DFT results

We ran r2SCAN+rVV10 on atomic Cl adsorbed on β-Si3N4(0001) with 6.0 Si-H and 6.0 NH per nm² (coverage 0.67 per nm²) (remark: the gap nearly closes, so it's sensitive to the cell and method) and found that its net Bader charge on the adsorbate is -0.65 e, its vacuum level shift on adsorption is 1.04 eV and its magnitude of the adsorbate's Hirshfeld spin moment is 0.20 μB. When tBuCOOH adsorbed on hydroxylated monoclinic ZrO2(-111), with 4.5 bridging OH per nm² (coverage 0.75 per nm², reacted: split into C5H9O2 (on Zr) and H (on O), 1 O-H bond opened) is calculated with rev-vdW-DF2//r2SCAN+rVV10 (remark: not checked against measurements; other products may be lower), the reactive adsorption energy from the gas (negative if exothermic) is -1.57 eV.